DFT results

We ran DFT (PBEsol) on NiSbO2 (C222_1) and found that its density of states within about 0.2 eV of the Fermi energy is 0.188 states/eV per atom, its DOS spin polarization near EF is -73.46 %, its Voigt–Reuss–Hill shear modulus is 34.98 GPa, its aggregate Young's modulus Y (VRH) is 92.28 GPa, its maximum local spin moment is 0.915 Bohr magnetons and its Voigt-Reuss-Hill Poisson ratio ν_VRH is 0.319.
We ran DFT (LDA) on ScTaRuFe (F-43m) and found that its density of states within about 0.2 eV of the Fermi energy is 0.278 states/eV per atom.
We ran DFT (PBEsol) on the (11-20) facet of LaPtPdIn (P-6m2) (6.9 Å slab) and found that its density of states within about 0.2 eV of the Fermi energy is 0.592 states/eV per atom.
When the (001) facet of Fe2Ir (C2/m) (17.5 Å slab) is calculated with hybrid DFT (HSE06), the density of states within about 0.2 eV of the Fermi energy is 0.396 states/eV per atom, the DOS spin polarization near EF is -32.62 % and the maximum local spin moment is 3.392 Bohr magnetons.
We ran DFT (r2SCAN) on the (11-20) facet of Ta2CN (P3m1) (4.8 Å slab) and found that its density of states within about 0.2 eV of the Fermi energy is 0.362 states/eV per atom.
When the (100) facet of SrRuSb2 (P4/nmm) (10.9 Å slab) is calculated with r2SCAN+D3(BJ)-ATM, the density of states within about 0.2 eV of the Fermi energy is 0.686 states/eV per atom.
When CaRh2GaGe (I4mm) is calculated with DFT (PBEsol), the density of states within about 0.2 eV of the Fermi energy is 0.416 states/eV per atom, the Voigt–Reuss–Hill shear modulus is 49.55 GPa, the aggregate Young's modulus Y (VRH) is 129.2 GPa, the elastic stiffness c11 is 166.9 GPa, the elastic stiffness c12 is 85.93 GPa and the elastic stiffness c13 is 80.39 GPa.
When the (100) facet of BaMg2AgZn (I4mm) (4.6 Å slab) is calculated with r2SCAN+SOC (remark: doubtful), the density of states within about 0.2 eV of the Fermi energy is 0.574 states/eV per atom.